Mo2C (I4/mcm) was studied in PBEsol+DMFT, where its largest screened d-shell local moment in the paramagnetic phase equals 0.000 Bohr magnetons, its maximum instantaneous local moment of a d shell equals 1.717 Bohr magnetons and its quasiparticle mass enhancement 1/Z equals 1.088.
Measurements on PuOBr (P4/nmm) find a formation enthalpy of -212.4 kcal/mol (298 K). Within r2SCAN, PuOBr (#129) (remark: doubtful: it includes the strain energy of another functional's geometry) is found to have an E_form of -3.01 eV atom⁻¹.
Within PBEsol, a Ga-on-Ir substitution (Ga_Ir) (site 1 of 2) in NbIr (#51) (site fraction 1/12) is found to have a substitution energy of 0.42 eV.
Within HSE06, a neutral native Pd interstitial (Pd_i) in BaPd4B (#62) (24-atom simulation cell) is found to have a near-Fermi-level density of states (DOS, window half-width ≈ 0.4 eV) of 0.223 states/eV per atom.
An Au-on-Pt substitution (Au_Pt) (site 1 of 5) in VPt14Zn (#123) (site fraction 1/28) was studied in PET-OMat-S (machine-learned potential), where its substitution energy equals 0.11 eV.
Within PBEsol, Fe substituting for Co in CaCo2In9 (P6/mmm) (1 in 6) is found to have a near-Fermi-level density of states (DOS, window half-width ≈ 0.4 eV) of 0.380 states/eV per atom.
Within r²SCAN+SOC, the (001) surface of LaRh4Ge2 (P42/mnm) (9.7 Å film) (remark: doubtful: it includes the strain energy of another functional's geometry) is found to have a surface energy σ of 1.88 J/m2.
Within r²SCAN+D3(BJ), Sb2STe2 (#10) is found to have a volume per atom of 30.0 Å^3/atom.
The (010) surface of ZrTiSi4 (P-1) (10.0 Å film) was studied in r2SCAN, where its near-Fermi-level density of states (DOS, window half-width ≈ 0.2 eV) equals 0.475 states/eV per atom.
Within PBEsol+DMFT, Mg2Co3Ga (#166) is found to have a largest screened d-shell local moment in the paramagnetic phase of 0.715 Bohr magnetons and a maximum instantaneous local moment of a d shell of 1.507 Bohr magnetons.
Within r²SCAN+rVV10, the neutral S vacancy (V_S) (site 4 of 4) in Zr2NbMoS8 (#44) (24-atom simulation cell) is found to have a near-Fermi-level density of states (DOS, window half-width ≈ 0.4 eV) of 0.409 states/eV per atom.
A (100)-oriented slab of Ru2Co3 (film thickness ~11 Å, {211}-oriented with respect to the parent cubic axes, Fe in place of the outermost Ru) was studied in r2SCAN (remark: doubtful), where its work function φ equals 4.54 eV.